bare W(110) slab, reaction Hf(NEtMe)4 → C12H31HfN4* + H* (by C-H scission; Hf(NEtMe)4 = tetrakis(ethylmethylamido)hafnium) at a full inhibitor layer of acetylacetone (enol) (bound by Hacac → C5H7O2* + ½ H2; 2.7 per nm²), 1.48 nm² periodic slab, gas held at 10 Pa | transition-state theory on optB88-vdW//r2SCAN+rVV10 (remark: not checked against measurements; a product has no bond to the surface, and might desorb; with estimated vibrations) | log10 of the rate constant of the reverse reaction in s⁻¹ at 250 °C: -0.4